Computed values

Ti5Cu3Al2 (#156), point defect V_Al^{0} (site 1 of 2), 40-atom simulation cell / r²SCAN / mean outward shift of the defect site's first shell of neighbours: -0.011 Å / largest shift of a host atom: 0.113 Å
MgBeSe2 (#122), (110) face, 6.0 Å slab / SevenNet-l3i5+D3(BJ) (machine-learned potential) / surface energy: 0.70 J/m2
Sc3AuIn2 (P4/mmm) / r²SCAN+SOC / density of states within about 0.2 eV of the Fermi level: 0.677 states/eV per atom
Hf2BTe (#166), point defect V_Te^{0}, 28 atoms per supercell, pure elements as reference / HSE (remark: doubtful: it includes the strain energy of another functional's geometry) / defect formation energy: 2.65 eV
TaTi3C4 (#65), point defect C_i^{0}, 32 atoms per supercell, pure elements as reference / r²SCAN+D3(BJ)-ATM+SOC (remark: doubtful: it includes the strain energy of another functional's geometry) / defect formation energy: 4.19 eV
Ta12Sn3Au (Fm-3) / r²SCAN+SOC (remark: doubtful: it includes the strain energy of another functional's geometry) / energy of mixing from Ta3Sn and Ta3Au in the Pm-3n structure: 17.98 meV/atom
MgCdSSe (Pmc21), (010) surface, 21.5 Å film / HSE / surface energy: 0.35 J/m2
Cs3TaS2Se2 (#42) / r²SCAN (remark: doubtful) / hole mass (harmonic mean over directions): 2.070 m_e